DFT results

Compound  Space group  System  Theory  Remark  Result
Cs₂RbPF₆  #225  -  DFT-LDA  -  mean high-frequency relative permittivity 2.578; n_∞ (orientational average) 1.606; birefringence (n_e − n_o) 0.000; softest optical mode frequency at q = 0 (negative if unstable) -98.09 cm-1
In₂GaAl₂Sb₅  #119  -  r²SCAN+D3(BJ)-ATM  doubtful  mean high-frequency relative permittivity 13.00; n_∞ (orientational average) 3.605
Cs₂SnBrCl₃I₂  #42  +3% biaxial strain in the (100) plane  DFT (PBEsol)  doubtful  mean high-frequency relative permittivity 3.865; n_∞ (orientational average) 1.966
K3H3Br2ClI3  P1  -  DFT (PBEsol)  -  mean high-frequency relative permittivity 2.754; n_∞ (orientational average) 1.659
RbGaGeCl6  P312  -  DFT (PBEsol)  -  mean high-frequency relative permittivity 3.180; n_∞ (orientational average) 1.783
Be₂SnGeAs₄  #82  -  DFT (PBEsol)  doubtful  mean high-frequency relative permittivity 13.37; n_∞ (orientational average) 3.657
Ga₃AlP₂As₂  #156  +1.6% uniaxial strain along [1-100]  r²SCAN+D3(BJ)-ATM  doubtful  mean high-frequency relative permittivity 9.546; n_∞ (orientational average) 3.090
KInCl₃  #146  +1% biaxial strain in the (0001) plane  AK13  -  mean high-frequency relative permittivity 2.717; n_∞ (orientational average) 1.648
In2GaAl2N5  R3m  +2% uniaxial strain along [1-100]  DFT (PBEsol)  doubtful  mean high-frequency relative permittivity 6.523; n_∞ (orientational average) 2.554
K2TlInO4  P2/m  -  DFT-LDA  -  mean high-frequency relative permittivity 4.455; n_∞ (orientational average) 2.111
cubic SrHfO3  Pm-3m  at 10 GPa  r2SCAN meta-GGA  -  mean high-frequency relative permittivity 4.079; n_∞ (orientational average) 2.020; birefringence (n_e − n_o) 0.000
RaS2  C2/c  -  r2SCAN meta-GGA  -  mean high-frequency relative permittivity 4.362; n_∞ (orientational average) 2.088